{"formula": "bare W(110) slab", "case": "HfCl4 adsorbed on a full inhibitor layer of isopropanol (bound by iPrOH → C3H7O* + ½ H2; 4.0 per nm²), simulation cell cross-section 1.48 nm²", "xc": "optB88-vdW//r2SCAN+rVV10", "remark": "not checked against measurements; it binds more strongly between the inhibitors", "molecular adsorption energy (negative if bound) [eV]": -0.49}
{"formula": "inward diffusion of P at the Ni-terminated δ-Ni2Si(100) surface", "case": "axes b < a < c, 1.9 P atoms/nm², from its most stable site on the surface to that up to 2.15 Å deep", "xc": "r2SCAN+rVV10 on rescaled rev-vdW-DF2 geometries", "remark": "not checked against measurements; the saddle leads to a state with a displaced host atom", "overall energy barrier without zero-point correction [eV]": 1.63}
{"formula": "Si(100)-(2×1), with one H on each dimer atom", "case": "reaction Si-H* + Mo(NMe2)4 → Si-Mo(NMe2)3* + HNMe2 (Mo(NMe2)4 = tetrakis(dimethylamido)molybdenum), 1.18 nm² cell", "xc": "r2SCAN+rVV10", "remark": "this method missed its lab check on barriers; a higher saddle may lie on the way; an electron probably moves on adsorption", "surface reaction barrier starting from the adsorbed state [eV]": 0.72}
{"formula": "H-terminated AlN(000-1)", "case": "reaction In(CH3)3(g) + H* → In(CH3)2* + CH4(g) (exchange with a surface group; the molecule's C atom bonds to the surface group's H atom, and the rest of the molecule stays on the surface) at a surface N atom, H on 3 of every 4 surface atoms, 1.00 nm² slab cell", "xc": "transition-state theory on HSE06-D3(BJ)//r2SCAN+rVV10", "remark": "not checked against measurements", "log10 of the reaction rate per free site in s⁻¹ from the gas at 1 Torr and 1100 °C": 2.3, "log10 of the reaction rate per free site in s⁻¹ from the gas at 1 Torr and 1350 °C": 2.1, "log10 of the reaction rate per free site in s⁻¹ from the gas at 1 Torr and 1600 °C": 2.0, "log10 of the rate constant in s⁻¹ from the adsorbed state at 1100 °C": 9.0, "log10 of the rate constant in s⁻¹ from the adsorbed state at 1350 °C": 9.8, "log10 of the rate constant in s⁻¹ from the adsorbed state at 1600 °C": 10.4}
{"formula": "hydroxylated (0001) surface of α-quartz SiO2 (geminal silanols, 9.7 OH/nm²)", "case": "ordered monolayer of the aminosilane C6H17NSi (O-H* + R-SiMe2(NMe2) → O-SiMe2R* + HNMe2, R = ethyl), packing density 3.25 molecules/nm², 2 per supercell", "xc": "rev-vdW-DF2", "remark": "this kind of calculation missed its lab check; such changes were mostly too negative", "WF shift vs. uncoated substrate (flat-band vacuum-level step) [eV]": -1.26}
{"formula": "gaseous ammonia (NH3)", "case": "N atom (bonded to 3 H), gas phase, single molecule", "xc": "r2SCAN on r2SCAN+rVV10 geometries", "atoms-in-molecules (AIM) charge on N in the ground state [e]": -1.19, "N Bader charge (core-hole state, incl. hole charge) [e]": -1.20}
{"formula": "electron-induced heterolytic cleavage Nb(SiH3)F4 → Nb(SiH3)F3⁺ + F⁻ in the gas phase", "xc": "PBE0-D3(BJ)//ωB97X-D3(BJ)", "remark": "not checked against measurements; a ground state's spin is unsure", "thermodynamic energy threshold E_thr at 0 K [eV]": 9.74}
{"formula": "amorphous TiO2 with 4.1×10¹⁴ OH/cm²", "case": "H2O adsorbed on a full inhibitor layer of butylphosphonic acid (bound by BuPO3H2 + OH* → PC4H10O3* + H2O; 3.4 per nm²), simulation cell cross-section 1.46 nm²", "xc": "optB88-vdW//r2SCAN+rVV10", "remark": "r2SCAN+rVV10 missed its lab check on layers' densities and losses; one patch of a glass that a learned potential made", "molecular adsorption energy (negative if bound) [eV]": -0.70}
{"formula": "aqueous cleavage of the Si-N bond of Si(NHSiH3)2F-NHSiH3 (a cluster model of silicon nitride) by HO2⁻ (keeping its O-O bond)", "case": "with 3 extra explicit water molecules and 1 M etchant, via an associative route", "xc": "ωB97M-V/SMD//B3LYP-D4", "remark": "this method missed its lab check", "reactant-complex free energy at 25 °C, referenced to the free reactants [kJ mol⁻¹]": 20.4, "ΔG‡(TS1) vs. separated reactants (Si–O formation, 25 °C) [kJ mol⁻¹]": 32.3, "ΔG(INT1, adduct) at 25 °C relative to separated reactants [kJ mol⁻¹]": -18.0, "Gibbs free energy change from the separated reactants to the second intermediate, an adduct, at 25 °C [kJ mol⁻¹]": 21.6, "G_rel of the 3rd TS (Si-N bond-breaking step, T = 25 °C, zero at isolated reactants) [kJ mol⁻¹]": 21.9, "G(product complex) − G(separated reactants) at 25 °C [kJ mol⁻¹]": -36.6}
{"formula": "outward migration of fluorine at the Al/Sc-terminated (111) surface of Al3Sc", "case": "1.1 F nm⁻², initial state: lowest-energy site 2.15–4.3 Å deep, final state: lowest-energy site ≤ 2.15 Å deep", "xc": "BEEF-vdW on rescaled rev-vdW-DF2 geometries", "remark": "not checked against measurements", "overall energy barrier without zero-point correction [eV]": 0.13}
{"formula": "zinc-blende AlAs", "sg": "F-43m", "case": "B on Al's site, neutral", "xc": "r2SCAN + T-matrix and Boltzmann transport", "remark": "this method missed its lab check", "κ_lat(300 K) at a defect concentration of 1×10¹⁷ cm⁻³ [W/m·K]": 100, "κ_lat(300 K) at a defect concentration of 1×10¹⁸ cm⁻³ [W/m·K]": 99.1, "lattice thermal conductivity (LTC) with 1 × 10^19 defects/cm^3 at T = 300 K [W/m·K]": 89.4, "lattice contribution to the thermal conductivity at 300 K with 1 × 10²⁰ defects per cm³ [W/m·K]": 57.1, "phonon thermal conductivity at 300 K and a defect density of 1 × 10²¹ cm⁻³ [W/m·K]": 25.7}
{"formula": "free-standing β-Ga2O3 (-201) slab (C2/m phase) with 6 cation layers", "case": "indexed on a 12.2 × 3.0 × 5.8 Å cell, 2×1 cell, with 1 × (3 O replaced by 2 N) on each face per 45 Å² cell", "xc": "r2SCAN+rVV10", "remark": "not checked against measurements", "surface stress along the 6.08 Å cell edge (tensile positive) [N/m]": -1.10, "surface stress component perpendicular to the 6.08 Å axis (positive in tension) [N/m]": -2.08, "absolute off-diagonal component of the surface stress tensor, with one axis along the 6.08 Å cell edge [N/m]": 0.21}